Computed values

formula, case, functional, transition-state energy relative to the separately adsorbed reactants [eV]
the reaction Ir(hfac)(CO)2* + O* → Ir(CF3C(O)CC(CF3)O)(CO)2* + OH* on Ir(100), hfac: hexafluoroacetylacetonate, RPBE//rev-vdW-DF2, 1.24